Calculations on Al1 U1 in No. 51 with r2SCAN yield a plasma frequency of 3.35 eV, a √⟨v_F²⟩ of 2.66 ×10⁵ m/s, a ρ0λ product of 12.8 ×10⁻¹⁶ Ω m², a minimum plasma frequency of 2.99 eV, a maximum plasma energy ħω_p of 3.84 eV and a ρλ product along the best axis of 10.4 ×10⁻¹⁶ Ω m².
With r2SCAN, we obtain for CsIn(CO3)2 in R-3 a size of the In NMR quadrupolar coupling CQ of 34.7 MHz, a highest In NQR frequency of 5.78 MHz, a principal EFG component Vzz at the C site of 3.00 ×10²¹ V/m², an electric field gradient asymmetry η at the carbon nucleus of 0.00, a principal EFG component Vzz at the O site of 12.8 ×10²¹ V/m² and an electric field gradient asymmetry η at the oxygen nucleus of 0.98.
Calculations on B1 P1 Se4 in No. 16 with HSE06 yield a theoretical lowest direct bandgap of 2.16 eV and a theoretical band gap with SOC of 2.14 eV.
Calculations on NH4NiGa2(PO4)3·2H2O in C2/c with r2SCAN+U yield an O 2p PDOS per atom integrated over occupied states of 5.0 and an oxygen 2p band centre (filled states only, valence band top at zero) of -3.09 eV.
Calculations on B2 Co5 Mg1 Y2 in No. 127 with r2SCAN yield a ρλ product along the least favorable axis of 29.1 ×10⁻¹⁶ Ω m² and a transport spin polarization Pt of 8 %.
Calculations on Cu2 Gd1 Sn2 in No. 129 with r2SCAN yield a density of 8.49 g cm⁻³.
With r2SCAN, we obtain for Ba3 Mn3 N5 in No. 2 an energy above the ground-state hull of 62 meV per atom, a cohesion energy of 4.33 eV per atom and a density of 5.72 g cm⁻³.
Calculations on Al1 B8 Nb2 Zr1 in No. 191 with r2SCAN yield a real part of the dielectric constant at a wavelength of 633 nm of -0.02 and an imaginary part of the dielectric function at 633 nm of 26.
With r2SCAN, we obtain for Ca3 Hf4 O12 Sr1 in No. 6 a me* along b of 0.68 mₑ, an electron effective mass at 3° from [101] of 0.69 mₑ and an electron effective mass at 5° from [10−1] of 2.0 mₑ.
Calculations on Ag3HfTe4 in P-43m with r2SCAN+rVV10 yield an elastic stiffness C11 of 32.0 GPa, an elastic stiffness C12 of 12.1 GPa and an elastic stiffness C44 of 2.4 GPa.
Calculations on YbP5 in P21 with r2SCAN yield an Yb 5d PDOS per atom integrated over occupied states of 1.9, an Yb 4f PDOS per atom integrated over occupied states of 13.5, a mean energy of the filled ytterbium 4f states measured from the Fermi level of -0.96 eV, a P 3p PDOS per atom integrated over occupied states of 3.4 and a mean energy of the filled phosphorus 3p states measured from the Fermi level of -3.91 eV.
Calculations on Cu3 Ga2 Sr1 in No. 191 with r2SCAN yield an absorption cross section per particle volume (C_abs/V) for a small sphere immersed in water, 400 to 700 nm of 21 μm²/μm³ and an absorption cross section per particle volume (C_abs/V) for a small sphere immersed in water, 700 to 1350 nm of 5.6 μm²/μm³.
With r2SCAN, we obtain for Ca1 La2 Pt1 in No. 63 a plasma frequency of 2.45 eV, a √⟨v_F²⟩ of 2.90 ×10⁵ m/s, a ρ0λ product of 25.5 ×10⁻¹⁶ Ω m², a minimum plasma frequency of 2.18 eV, a maximum plasma energy ħω_p of 2.59 eV and a ρλ product along the best axis of 22.3 ×10⁻¹⁶ Ω m².
With r2SCAN, we obtain for Ba1 Cu1 Mn1 Se3 in No. 63 an average QTAIM atomic volume of Ba of 26.2 Å^3, an average QTAIM atomic volume of Cu of 13.2 Å^3, an average QTAIM atomic volume of Mn of 12.1 Å^3 and an average QTAIM atomic volume of Se of 29.6 Å^3.
With r2SCAN, we obtain for B3 K2 O8 Sb1 in No. 14 an average K Bader charge of 0.88 e, an average Sb Bader charge of 3.15 e, an average B Bader charge of 2.43 e and an average O Bader charge of -1.52 e.
With r2SCAN, we obtain for Ga1 N1 Ti3 in No. 127 an absorption cross section per particle volume (C_abs/V) for a small sphere immersed in water, 400 to 700 nm of 14 μm²/μm³ and an absorption cross section per particle volume (C_abs/V) for a small sphere immersed in water, 700 to 1350 nm of 4.9 μm²/μm³.
With r2SCAN, we obtain for Ca1 Cu8 P4 in No. 87 a plasma frequency of 3.45 eV, a √⟨v_F²⟩ of 4.77 ×10⁵ m/s, a ρ0λ product of 20.4 ×10⁻¹⁶ Ω m², a minimum plasma frequency of 2.73 eV, a maximum plasma energy ħω_p of 4.57 eV and a ρλ product along the best axis of 12.2 ×10⁻¹⁶ Ω m².
Calculations on Se6 Sr5 Y1 in No. 12 with r2SCAN+rVV10 yield an Y 4d PDOS per atom integrated over occupied states of 1.9, a Se 4p PDOS per atom integrated over occupied states of 5.3 and a mean energy of the filled selenium 4p states measured from the Fermi level of -4.29 eV.
Calculations on Ag1 Mg3 Pt2 Y3 in No. 189 with r2SCAN yield an electronic DOS at the Fermi energy of 0.77 per eV per atom.
With r2SCAN shifted to the HSE06 gap, we obtain for Ac1 Ga1 O5 Ti1 in No. 15 a static refractive index n(0) of 2.06, an electronic dielectric constant of 4.23, a n at 589 nm of 2.11, a zero-frequency electronic birefringence Δn(0) of 0.080, a birefringence Δn at 589 nm of 0.093 and an Abbe no. of 27.
Calculations on Al5 K1 S8 in No. 12 with r2SCAN yield a K 3p PDOS per atom integrated over occupied states of 6.0, a potassium 3p band centre (filled states only, valence band top at zero) of -13.07 eV, an Al 3p PDOS per atom integrated over occupied states of 1.7, a S 3p PDOS per atom integrated over occupied states of 4.8 and a sulfur 3p band centre (filled states only, valence band top at zero) of -2.25 eV.
Calculations on Mn2 Se4 W1 in No. 1 with r2SCAN yield an average QTAIM atomic volume of W of 15.3 Å^3, an average QTAIM atomic volume of Mn of 10.9 Å^3 and an average QTAIM atomic volume of Se of 29.0 Å^3.
With r2SCAN, we obtain for Sr2MgMoO6 (strontium magnesium molybdate) in No. 12 a size of the Mg NMR quadrupolar coupling CQ of 0.513 MHz, a highest Mg NQR frequency of 0.145 MHz, a principal EFG component Vzz at the Mo site of 0.76 ×10²¹ V/m², an electric field gradient asymmetry η at the molybdenum nucleus of 0.35, a size of the Mo NMR quadrupolar coupling CQ of 0.405 MHz and a highest Mo NQR frequency of 0.119 MHz.
With HSE06, we obtain for H1 K1 Mn2 O9 P2 in No. 11 a theoretical electronic band gap of 2.4 eV.
With r2SCAN, we obtain for Co4 Ge6 Mn3 in No. 35 an average QTAIM atomic volume of Mn of 11.4 Å^3, an average QTAIM atomic volume of Co of 11.4 Å^3 and an average QTAIM atomic volume of Ge of 15.4 Å^3.
With r2SCAN+U, we obtain for F6 Na1 V1 Zn1 in No. 163 a theoretical electronic band gap of 1.9 eV.
With r2SCAN, we obtain for Nb1 V2 W1 in No. 123 a perceptual lightness L* of 80, an a* coordinate in CIELAB color space of -1, a CIE b* of 0.00 and a CIELAB chroma C* of 1.
Calculations on Tl2CuGeBr5 in Cmc21 with r2SCAN+rVV10 yield a minimum copper–bromine bond distance d_min of 2.44 angstrom, a minimum germanium–bromine bond distance d_min of 2.58 angstrom and a minimum thallium–bromine bond distance d_min of 3.16 angstrom.
With r2SCAN, we obtain for MnTiN2 in I41/amd an unscreened Drude plasma energy of 4.95 eV, a minimum unscreened ħω_p over polarizations of 2.96 eV, a lowest plasmon energy of 11.79 eV, a plasmonic quality factor −ε1/ε2 at 633 nm of 0.31, a total solar absorptance of an opaque surface of 48 % and a visible light transmittance of a 10 nm film of 57 %.
Calculations on CeP7 in P21/c with r2SCAN yield a magnetic moment per atom of 0.1 μB per atom.
Calculations on N1 Sb3 Zr5 in No. 193 with r2SCAN yield an unscreened Drude plasma energy of 2.48 eV, a minimum unscreened ħω_p over polarizations of 2.05 eV, a lowest plasmon energy of 16.99 eV, a total solar absorptance of an opaque surface of 45 %, a visible light transmittance of a 10 nm film of 26 % and a width of the photon-energy range with hyperbolic dispersion of 0.00 eV.
With r2SCAN, we obtain for B3 H2 Na3 O7 in No. 62 a minimum hydrogen–oxygen bond distance d_min of 0.98 angstrom, a minimum boron–oxygen bond distance d_min of 1.32 angstrom and a minimum sodium–oxygen bond distance d_min of 2.35 angstrom.